First-principles data

r2SCAN+rVV10 predicts that a neutral N vacancy (next to 4 Al) in GaAl2BN4 (Pm) (32-atom cell, from the pure elements) has an E_form of 6.18 eV.